compound	system	theory	remark	¹⁷O C_Q [MHz]
amorphous InGaZnO_x (In/Ga/Zn molar ratio 2/3/1)	O atom (bonded to 1 Ga and 2 Zn at 1.78 to 1.95 Å), melt-quench model no. 4, without defects	LAK on r2SCAN geometries	such values missed their lab check; a learned potential made the glass	4.85
melt-quenched amorphous InGaZnO₄ (quench rate 3 K/ps)	O atom (bonded to 2 In, 1 Ga and 1 Zn; to 2 In and 1 Ga without the defect; 2.63 Å from the defect) at an O vacancy holding two H (charge 0; as two H on metals; the missing O was bonded to 2 In and 2 Zn; nearest metals In at 2.0 Å, Zn at 2.0 Å, Zn at 2.2 Å, In at 2.7 Å and Ga at 3.3 Å)	HSE06 on r2SCAN geometries	such values missed their lab check; a learned potential made the glass	3.63